Simulation summary

crystal, system, theory, remark, ¹⁷O C_Q [MHz]
InGaZnO₄ with an amorphous structure, "O atom (bonded to 3 In and 1 Zn at 2.03 to 2.24 Å), no defects, quench #5", r²SCAN with semicore states, such values missed their lab check; a learned potential made the glass, 2.76